Calculated properties

When orthorhombic MoIr5 [#65] is calculated with HSE06, the bulk modulus is 380 GPa.
When orthorhombic MnCd3O4 [#47] is calculated with PBEsol (remark: not the ground state), the lowest optical phonon at the zone centre (negative if imaginary) is -79.28 cm⁻¹.